First-principles data

CH3NH2(ads) → CH2NH2(ads) + H(ads) on Si-terminated C54-phase TiSi2(111) | rev-vdW-DF2 (remark: this method missed its lab check; the barrier may be too low, as DFT didn't follow the whole path) | ETS − EIS, with the adsorbed reactant as initial state 1.35 eV | apparent activation energy relative to the gas-phase reactant 0.49 eV
*CH4 → *CH3 + *H on Mo5Si3(110) (Si-terminated) | optB88-vdW//rev-vdW-DF2 (remark: the same calculation in rev-vdW-DF2 missed its lab check) | ETS − EIS, with the adsorbed reactant as initial state 1.19 eV | apparent activation energy relative to the gas-phase reactant 1.00 eV
the reaction cyclo[CH2CH2CHCHCH2CHCHCH]* → cyclo[CCH2CH2CHCHCHCH2CH]* + H* on Al/Ir-terminated IrAl(110) | rev-vdW-DF2 (remark: this method missed its lab check) | ETS − EIS, with the adsorbed reactant as initial state 0.43 eV
the reaction CH3CCH2* → CH2CCH2* + H* on Ni-terminated δ-Ni2Si(100) (axes b < a < c) | rev-vdW-DF2 (remark: this method missed its lab check) | ETS − EIS, with the adsorbed reactant as initial state 0.87 eV
dissociation of adsorbed CH2CO into adsorbed CH2C and O on Cu(111) | rev-vdW-DF2 (remark: this method missed its lab check) | ETS − EIS, with the adsorbed reactant as initial state 1.32 eV | apparent activation energy relative to the gas-phase reactant 0.93 eV
the reaction Mo((CH3)3CN)2(N(CH3)2)(NH3)* → Mo((CH3)3CN)2(N(CH3)2)(NH2)* + H* on Mo/N-terminated β-Mo2N(001) | rev-vdW-DF2 (remark: this method missed its lab check; the program warned about an electronic state; only an estimate, as no saddle converged) | ETS − EIS, with the adsorbed reactant as initial state 0.50 eV
*CHC → *C2 + *H on NiSi2(111) (Si-terminated) | RPBE//rev-vdW-DF2 | ETS − EIS, with the adsorbed reactant as initial state 1.37 eV
dissociation of adsorbed Ti(C2H5)Cl3 into adsorbed TiCl3 and C2H5 on the Al-terminated Al3Ti(110) surface | optB88-vdW//rev-vdW-DF2 (remark: the same calculation in rev-vdW-DF2 missed its lab check) | ETS − EIS, with the adsorbed reactant as initial state 0.68 eV
CN(a) → C(a) + N(a) step on a Mo3Si(110) slab with Si termination | rev-vdW-DF2 (remark: this method missed its lab check; the barrier may be too low, as DFT didn't follow the whole path) | ETS − EIS, with the adsorbed reactant as initial state 1.11 eV
the reaction SiH2N(C(CH3)(NCH3))(CH3)* → Me-amd* + SiH2* on Si-terminated CoSi2(111), Me-amd: N,N'-dimethylacetamidinate | RPBE//rev-vdW-DF2 | ETS − EIS, with the adsorbed reactant as initial state 0.87 eV
the reaction CH3CH* → CH3C* + H* on Mo(111) | r2SCAN+rVV10//rev-vdW-DF2 (remark: the same calculation in rev-vdW-DF2 missed its lab check) | ETS − EIS, with the adsorbed reactant as initial state 0.16 eV
*CH3NH2 → *CH2NH2 + *H on NbSi2(10-12) (Si-terminated) | RPBE//rev-vdW-DF2 (remark: the surface itself rearranges) | ETS − EIS, with the adsorbed reactant as initial state 1.59 eV
surface reaction cyclo[C(CH2CH)CH(O)CHCHCHCH](ads) → cyclo[C(CHCH)CH(O)CHCHCHCH](ads) + H(ads) on Ru(10-11) | r2SCAN+rVV10//rev-vdW-DF2 (remark: the same calculation in rev-vdW-DF2 missed its lab check) | ETS − EIS, with the adsorbed reactant as initial state 0.33 eV
SiFI3(a) → SiI3(a) + F(a) on the Si-terminated (112) face of the tetragonal polymorph of MoSi2 | rev-vdW-DF2 (remark: this method missed its lab check; an adsorbate has partly split; the path may rise further; a lower path, on which other bonds change too, may exist; the barrier may be far too high, as the path may not begin at the reactant's lowest pose; only an estimate, as no saddle converged) | ETS − EIS, with the adsorbed reactant as initial state 1.92 eV
the reaction CHCHCHCHCCH* → CHCHCHCCH* + CH* on Al-terminated θ-CuAl2(001) | optB88-vdW//rev-vdW-DF2 (remark: the same calculation in rev-vdW-DF2 missed its lab check; the surface itself rearranges) | ETS − EIS, with the adsorbed reactant as initial state 1.16 eV
dissociation of adsorbed HCOOH into adsorbed HCOO and H on Ni(111) | r2SCAN+rVV10//rev-vdW-DF2 (remark: the same calculation in rev-vdW-DF2 missed its lab check) | ETS − EIS, with the adsorbed reactant as initial state 0.38 eV | apparent activation energy relative to the gas-phase reactant -0.46 eV